Simulation summary

WC run on Mg2In3 (R-3m) finished: theoretical energy gap = 0.00 eV
PBEsol run on Ba2Ni4Sn3Bi (P-4m2) finished: cell volume per atom = 21.9 Å^3/atom
HISS run on MgCo2AsP (Fmm2), I4mm configuration finished: electronic density of states near the Fermi level (within about 0.4 eV) = 0.444 states/eV per atom
PBEsol run on Ta3Ru4Cu (Pmmm), +2% [001] uniaxial strain finished: cell volume per atom = 14.9 Å^3/atom
GFN1-xTB (tight binding) run on WPd7 (I4/mmm), at 4.5 GPa finished: cell volume per atom = 15.3 Å^3/atom
rev-vdW-DF2 run on HfSnS3Se (Cm) finished: cell volume per atom = 23.7 Å^3/atom
r²SCAN run on Au5In (P4/mmm) finished: cell volume per atom = 18.4 Å^3/atom
LAK run on Ga3AlNAs3 (R3m) finished: electronic density of states near the Fermi level (within about 0.2 eV) = 0.062 states/eV per atom